Sc2AlN3 (space group Immm) by DFT-PBEsol → volume per atom 10.3 Å³/atom
In2Au4PBi (space group I4/mmm) by HISS (remark: doubtful: it relaxed to a cell whose proportions differ from the given one's by over 8%) → density of electronic states g(E) within roughly 0.2 eV on either side of the Fermi level 0.280 states/eV per atom
Li2GaBS4 (space group I-4), on the lattice of Li2ScBS4 by DFT-PBEsol (remark: without LO-TO splitting) → highest-frequency Γ mode without LO–TO splitting 583 cm-1
LiAlS2 (space group I-42d) by DFT-HSE06 → computed band gap Eg 4.60 eV